Calculations on AuCdCuSiTe4 in I-4 with PBEsol+D3(BJ) yield an E_mix (ref. Cu2CdSiTe4 and Au2CdSiTe4, both I-42m) of -1.733 meV per atom.